Calculated properties

## ZrMoO4 [Cmmm], (100) surface, 13.4 Å film
DFT-r2SCAN results
work function Φ: 5.06 eV

## Ni1 Y1 Zn11 [P-1]
DFT-PBEsol results
N(E) within ~0.4 eV of EF: 0.355 states/eV per atom

## ordered GaTe₀.₁₂₅Se₀.₆₂₅S₀.₂₅ [P3m1], V_Se× center (site 5 of 5), 48-atom cell, chemical potentials of the pure elements
HSE06+D3(BJ) results
remark: doubtful: it includes the strain energy of another functional's geometry
formation energy: 3.47 eV

## Ag2 In1 Y3(110) surface [P4/mmm], 7.6 Å thin film
DFT-r2SCAN results
specific surface energy: 1.07 J m⁻²

## ordered MoSe₁.₅Te₀.₅ [P2/m], free-standing 2D crystal, 1L
r2SCAN+D3(BJ) results
remark: doubtful
electron affinity χ: 4.17 eV

## BeHgS2 [Pmn21], (010) surface, 22.9 Å film
DFT-PBEsol results
specific surface energy: 0.34 J m⁻²

## Cu1 Fe1 Ni2 Pt1 [Pm]
DFT-PBEsol results
mean atomic volume: 12.0 Å^3/atom

## Cr1 Ni7 [Fm-3m], Ag_Ni center (next to 12 Ni), 1 out of 28
DFT-PBEsol results
N(E) within ~0.4 eV of EF: 1.547 states/eV per atom
spin polarisation in the vicinity of the Fermi level: -5.42 %
net spin magnetisation per cell: 17.66 μB
largest atomic spin magnetic moment: 1.963 μB

## Co3 Ni1 Si4 [P4/mmm], Fe_Co center (site 3 of 3), x_Fe = 16.7%
LAK results
N(E) within ~0.4 eV of EF: 0.320 states/eV per atom
spin polarisation in the vicinity of the Fermi level: -34.42 %
net spin magnetisation per cell: 5.418 μB
largest atomic spin magnetic moment: 1.523 μB

## Ge1 O4 Sr2 [P2₁/c], Ga_Ge center, 1 out of 4
DFT-r2SCAN results
calculated width of the largest electronic gap close to EF: 3.170 eV
calculated energy gap between occupied and unoccupied states: 0.985 eV

## SrZnO2 [P3121], (10-10) surface, 16.3 Å film
DFT-HSE06 results
valence band maximum below the vacuum level: 5.18 eV

## Ni3 Si8 Ti1 [C2/m]
DFT-PBEsol results
N(E) within ~0.4 eV of EF: 0.396 states/eV per atom

## B2 C1 Ni2 Sc1(100) surface [I4/mmm], 8.4 Å thin film
r2SCAN+rVV10 results
work function Φ: 4.45 eV

## La6 N1 S2 Se3 [C2/m]
DFT-r2SCAN results
shortest interatomic contact: 2.690 Å

## Sr2Mn2OSe2F2 [I4/mmm]
PBEsol+DMFT results
largest long-lived d-shell local moment in the paramagnetic state: 4.789 μB
largest equal-time local magnetic moment of any d shell: 4.811 μB

## K1 Se6 U2 [Immm], Ta_U center, x_Ta = 25%
PBEsol+SOC results
N(E) within ~0.4 eV of EF: 1.009 states/eV per atom
net spin magnetisation per cell: 4.862 μB
largest atomic spin magnetic moment: 1.517 μB
largest absolute orbital contribution to an atom's magnetic moment: 2.117 μB